Calculations on ordered Zn₀.₅Hg₀.₅Se (space group #156) (on the lattice of CdHgSe2) with SOGGA11 (remark: without LO-TO splitting) yield a highest-frequency Γ mode without LO–TO splitting of 172 cm^-1.